First-principles data

According to PBEsol+U, ordered Mg0.25Zn0.75Se (Pm) has an atomic volume of 23.0 A^3/atom.
At the BEEF-vdW level, V2ZrBaO8 (P-3m1) shows a ΔE_f of -2.93 eV/atom.